Calculated properties

Crystal & System & Theory & Remark & ⁶⁷Zn quadrupolar coupling constant C_Q [MHz] \\
\hline
amorphous mixed oxide of indium, gallium and zinc in the atomic proportions 1:3:2 & Zn atom (bonded to 4 O at 1.87 to 2.10 Å), defect-free quenched configuration #6 & r2SCAN with semicore states & such values missed their lab check; a learned potential made the glass & -26.7 \\